Simulation summary

We ran DD-RSH-CAM on H at an interstitial site in CdZn2Te3 (space group Cc) and found that its E(+1/-1) - E_VBM is 1.32 eV and its E_CBM - E(+1/-1) is 1.13 eV. We ran r2SCAN with HSE06 band edges on Tb on Li's site in Li5ReO6 (space group C2/m) (site 4g at 0 0.32 0) (remark: further charges may be stable; 4f levels left out) and found that its E(+2/+1) - E_VBM is 2.49 eV and its E_CBM - E(+2/+1) is 1.11 eV. We ran r2SCAN with HSE06 band edges on interstitial N in Hf3O3N2 (space group Cm) and found that its acceptor ionization energy (0/-1) is 1.82 eV, its E_CBM - E(0/-1) is 2.60 eV, its E(-1/-3) - E_VBM is 2.46 eV and its E_CBM - E(-1/-3) is 1.97 eV. When Sb incorporated on the Ge sublattice in AgCuCdGeSe4 (space group I-4) is calculated with r2SCAN+rVV10 with HSE06 band edges, the E(+1/0) - E_VBM is 0.68 eV and the donor ionization energy (+1/0) is 0.14 eV. We ran DFT (r2SCAN) on Ti on Hf's site next to interstitial H in HfSiO4 (space group I41/amd) and found that its E(+1/0) - E_VBM is 2.95 eV, its E(0/-2) - E_VBM is 4.35 eV and its E(-2/-3) - E_VBM is 5.75 eV. We ran r2SCAN with HSE06 band edges on F on S's site in Zn2SeS (space group R3m) and found that its E(+1/-1) - E_VBM is 1.98 eV and its E_CBM - E(+1/-1) is 0.63 eV. When Ca vacancy in CaO2 (space group C2/c) is calculated with r2SCAN with HSE06 band edges (remark: further charges may be stable), the E(+1/0) - E_VBM is 0.63 eV, the donor ionization energy (+1/0) is 4.54 eV, the acceptor ionization energy (0/-1) is 1.18 eV, the E_CBM - E(0/-1) is 3.99 eV, the E(-1/-2) - E_VBM is 1.52 eV and the E_CBM - E(-1/-2) is 3.65 eV. When a vacancy on the O sublattice in KCa4(BO3)3 (space group Ama2) (Wyckoff 4b, (x, y, z) = (0.25, 0.03, 0.59)) is calculated with hybrid DFT (HSE06), the E(+2/0) - E_VBM is 3.86 eV, the E_CBM - E(+2/0) is 2.63 eV, the acceptor ionization energy (0/-1) is 5.96 eV, the E_CBM - E(0/-1) is 0.52 eV, the E(-1/-2) - E_VBM is 6.14 eV and the E_CBM - E(-1/-2) is 0.34 eV. When N on Ge's site in Ga2GeSe (space group I-42d) is calculated with r2SCAN with HSE06 band edges, the E(+1/-1) - E_VBM is 0.97 eV and the E_CBM - E(+1/-1) is 0.22 eV. When N incorporated on the Sn sublattice in BaGaSnH (space group P3m1) is calculated with r2SCAN with HSE06 band edges, the E(+1/0) - E_VBM is 0.51 eV, the donor ionization energy (+1/0) is 0.31 eV, the acceptor ionization energy (0/-1) is 0.53 eV and the E_CBM - E(0/-1) is 0.29 eV. We ran r2SCAN+rVV10 with HSE06 band edges on F incorporated on the O sublattice in C10H12CdN4O4 (space group P-1) (on the 2i (0.13, 0.29, 0.89) site) and found that its E(+1/0) - E_VBM is 3.08 eV, its donor ionization energy (+1/0) is 1.85 eV, its acceptor ionization energy (0/-1) is 3.19 eV and its E_CBM - E(0/-1) is 1.75 eV. We ran r2SCAN with HSE06 band edges on the Se self-interstitial in Sc2SeS2 (space group Immm) (remark: further charges may be stable) and found that its E(-1/-2) - E_VBM is 2.04 eV and its E_CBM - E(-1/-2) is 0.09 eV. We ran r2SCAN+rVV10 with HSE06 band edges on a N-on-I antisite defect in alpha-TiNI (space group Pmmn) (remark: further charges may be stable) and found that its E(0/-2) - E_VBM is 0.28 eV and its E_CBM - E(0/-2) is 0.26 eV. When the Mg self-interstitial in Mg6Se5S (space group C2/m) is calculated with hybrid DFT (HSE06) (remark: further charges may be stable), the E(+2/+1) - E_VBM is 2.53 eV and the E_CBM - E(+2/+1) is 0.25 eV. We ran r2SCAN with HSE06 band edges on N incorporated on the S sublattice in Er2HfS5 (space group Pnma) (on the 8d position, fractional coordinates 0.1, 0.04, 0.66) (remark: 4f levels left out) and found that its acceptor ionization energy (0/-1) is 0.68 eV and its E_CBM - E(0/-1) is 1.40 eV. We ran r2SCAN+rVV10 with HSE06 band edges on Al on Mg's site in MgHgZn2Se4 (space group I-42m) and found that its E(+1/0) - E_VBM is 1.96 eV and its donor ionization energy (+1/0) is 0.02 eV. When F incorporated on the Se sublattice in Bi2Se3 (space group C2/m) (on the 4i (0.43, 0, 0.14) site) is calculated with hybrid DFT (HSE06), the E(+1/0) - E_VBM is 0.84 eV and the donor ionization energy (+1/0) is 0.00 eV. We ran hybrid DFT (HSE06) on interstitial H in Os2Si3 (space group Pbcn) and found that its E(+1/0) - E_VBM is 1.42 eV and its donor ionization energy (+1/0) is 0.00 eV. When Cl incorporated on the O sublattice in Te2SO7 (space group Pmn21) (Wyckoff position 2a (0, 0.71, 0.33)) is calculated with hybrid DFT (HSE06) (remark: The perfect crystal gains by a distortion that a defect or a carrier set off in another calculation, so it is probably unstable at 0 K, and these numbers are for the undistorted form), the E(+1/-1) - E_VBM is 2.98 eV and the E_CBM - E(+1/-1) is 1.47 eV. When Al incorporated on the Zn sublattice in Zn3TeS2 (space group Cc) (Wyckoff position 4a (0, 0.08, 0)) is calculated with r2SCAN with HSE06 band edges (remark: further charges may be stable), the E(+1/-1) - E_VBM is 2.55 eV and the E_CBM - E(+1/-1) is 0.03 eV. We ran hybrid DFT (HSE06) on S vacancy in Ag2HgGeTeS3 (space group Cm) (site 4b at 0.35 0.28 0.23) (remark: further charges may be stable) and found that its E(+2/0) - E_VBM is 0.20 eV and its E_CBM - E(+2/0) is 0.60 eV. We ran DD-RSH-CAM on a vacancy on the S sublattice in 2H-WS2 and found that its acceptor ionization energy (0/-1) is 1.32 eV and its E_CBM - E(0/-1) is 0.38 eV. We ran r2SCAN+rVV10 with HSE06 band edges on H at an interstitial site in HfSe3 (space group P21/m) and found that its E(+1/0) - E_VBM is 0.56 eV and its donor ionization energy (+1/0) is 0.38 eV. We ran r2SCAN with HSE06 band edges on interstitial Li in 21R-SiC (space group R3m) and found that its E(+1/0) - E_VBM is 2.67 eV and its donor ionization energy (+1/0) is 0.07 eV. When Ge vacancy in Zn2GeSiN4 (space group P21) is calculated with hybrid DFT (HSE06), the E(-1/-3) - E_VBM is 3.24 eV, the E_CBM - E(-1/-3) is 0.92 eV, the E(-3/-4) - E_VBM is 3.59 eV and the E_CBM - E(-3/-4) is 0.57 eV. When H at an interstitial site in LaCO (space group C2/m) is calculated with hybrid DFT (HSE06), the E(+1/-1) - E_VBM is 3.02 eV and the E_CBM - E(+1/-1) is 1.40 eV. We ran r2SCAN with HSE06 band edges on a vacancy on the As sublattice in MgCdSi2As4 (space group I-4) and found that its E(+3/+2) - E_VBM is 0.03 eV, its E_CBM - E(+3/+2) is 1.86 eV, its E(+2/+1) - E_VBM is 0.06 eV, its E_CBM - E(+2/+1) is 1.82 eV, its E(+1/0) - E_VBM is 0.65 eV and its donor ionization energy (+1/0) is 1.23 eV. We ran PBE0 on W incorporated on the Hf sublattice in HfO2 (space group Pca21) (remark: some electrons of W_Hf(-4) may be the host's own; some electrons of W_Hf(-6) may be the host's own; W_Hf(-6) may not be converged; the host may rearrange around W_Hf(-6)) and found that its E(-4/-6) - E_VBM is 6.20 eV. When Sn incorporated on the In sublattice in Cu2InAlS4 (space group I-4) is calculated with hybrid DFT (HSE06), the E(+1/0) - E_VBM is 1.35 eV, the donor ionization energy (+1/0) is 0.71 eV, the acceptor ionization energy (0/-1) is 1.63 eV and the E_CBM - E(0/-1) is 0.44 eV. We ran hybrid DFT (HSE06) on a vacancy on the S sublattice in Ba2Cu2Cd2S5 (space group C2/m) (Wyckoff position 2a (0, 0, 0)) (remark: further charges may be stable) and found that its E(+2/0) - E_VBM is 1.05 eV and its E_CBM - E(+2/0) is 1.14 eV. We ran hybrid DFT (HSE06) on a vacancy on the O sublattice in stillwellite-type BaBPO5 (Wyckoff site 3b, x = 0.96, y = 0, z = 1/6) (remark: further charges may be stable) and found that its E(+2/0) - E_VBM is 3.65 eV and its E_CBM - E(+2/0) is 3.88 eV. We ran r2SCAN with HSE06 band edges on N incorporated on the O sublattice in GaO (space group P41212) (remark: further charges may be stable) and found that its acceptor ionization energy (0/-1) is 1.67 eV and its E_CBM - E(0/-1) is 3.19 eV.